When Ga2B2N3As (space group No. 25) (1 GPa) is calculated with rVV10, the hole eff. mass (directional harmonic avg.) is 1.358 m_e.
When ZnCdB4H16 (space group No. 35) is calculated with PBEsol, the hole eff. mass (directional harmonic avg.) is 0.888 m_e.